According to r2SCAN meta-GGA, GaHfNi₁₄ (#123) has a magnetisation of 0.47 T and a spin polarisation at Fermi level of -75 %.

According to r2SCAN meta-GGA, Mn₃Se₈Ta₂ (#55) has a magnetisation of 0.35 T and a spin polarisation at Fermi level of -100 %.

At the r²SCAN+rVV10 level, CrGeTe6 (C2/m) shows a magnetisation of 0.13 T and a spin polarisation at Fermi level of 12 %.

At the r²SCAN+U level, V3O5F (C2/m) shows a magnetisation of 0.51 T and a spin polarisation at Fermi level of 100 %.

At the r²SCAN+rVV10 level, C₂₆H₃₆MnN₂O₁₄ (#2) shows a magnetisation of 0.084 T.

According to r2SCAN meta-GGA, Mo₂TaTi₂ (#166) has a magnetisation of 0.035 T and a spin polarisation at Fermi level of -3 %.

According to r²SCAN+U, Ra2MnNpO6 (Fm-3m) has a magnetisation of 0.45 T.

According to r²SCAN+U, CuEu₂O₁₄S₂Te₂ (#2) has a magnetisation of 0.52 T.

According to r2SCAN meta-GGA, Mn4CuZnC2 (P-6m2) has a magnetisation of 1.35 T and a spin polarisation at Fermi level of -43 %.

According to r2SCAN meta-GGA, GeRu₂V (#225) has a magnetisation of 0.22 T and a spin polarisation at Fermi level of 98 %.

According to r²SCAN+U+rVV10, Cl₆MnNa₂Sr (#146) has a magnetisation of 0.23 T.

According to r²SCAN+rVV10, At₆GdSb (#5) has a magnetisation of 0.23 T.

According to r2SCAN meta-GGA, Ti3Mn2Cu (P4/mmm) has a magnetisation of 0.25 T and a spin polarisation at Fermi level of -32 %.

According to r²SCAN+rVV10, Ag2BrClF (C2/m) has a magnetisation of 0.11 T and a spin polarisation at Fermi level of -62 %.

According to r²SCAN+rVV10, BaCsMnS₄ (#11) has a magnetisation of 0.12 T.

At the r²SCAN+U level, BaCl₄Pu (#15) shows a magnetisation of 0.39 T.

At the r2SCAN meta-GGA level, LaNpN2Te (Cmcm) shows a magnetisation of 0.22 T.

According to r2SCAN meta-GGA, IrNi₂Sn (#123) has a magnetisation of 0.19 T and a spin polarisation at Fermi level of -19 %.

According to r²SCAN+rVV10, Cl₂Cs₂I₂Pu (#139) has a magnetisation of 0.24 T and a spin polarisation at Fermi level of 100 %.

According to r²SCAN+rVV10, C₁₀H₈Cl₂CoN₂ (#2) has a magnetisation of 0.14 T.

According to r2SCAN meta-GGA, BaCa₃Rh (#51) has a magnetisation of 0.037 T and a spin polarisation at Fermi level of 13 %.

At the r2SCAN meta-GGA level, Ca₂EuO₆Sb (#7) shows a magnetisation of 0.53 T.

According to r2SCAN meta-GGA, B2 iron rhodium (#221) has a magnetisation of 1.91 T and a spin polarisation at Fermi level of -83 %. Measurements on FeRh (Pm-3m) find a saturation moment per atom of 1.85 μB (CsCl-type, polycrystal, 52.0 at.% Rh; high-temperature ferromagnetic phase, extrapolated to 0 K, magnetization).

According to r²SCAN+U, Cl₆CoCsPu (#5) has a magnetisation of 0.075 T.

At the r2SCAN meta-GGA level, Cu₂IrNi₅ (#71) shows a magnetisation of 0.50 T and a spin polarisation at Fermi level of -54 %.

At the r2SCAN meta-GGA level, Cu₂F₆Rb₃ (#139) shows a magnetisation of 0.063 T and a spin polarisation at Fermi level of -100 %.

According to r2SCAN meta-GGA, Co₅Mn₆Rh (#71) has a magnetisation of 2.00 T and a spin polarisation at Fermi level of 79 %.

At the r2SCAN meta-GGA level, BiO₈PaV₂ (#119) shows a magnetisation of 0.14 T and a spin polarisation at Fermi level of 99 %.

At the r2SCAN meta-GGA level, In₂LiSr₃ (#164) shows a magnetisation of 0.003 T and a spin polarisation at Fermi level of -16 %.

At the r²SCAN+U+rVV10 level, I₆MoTl₂ (#148) shows a magnetisation of 0.068 T and a spin polarisation at Fermi level of 94 %.

At the r²SCAN+U level, CuMnNp2O8 (P-1) shows a magnetisation of 0.078 T.

According to r2SCAN meta-GGA, MnCo3Pt12 (P4/mmm) has a magnetisation of 0.70 T and a spin polarisation at Fermi level of 1 %.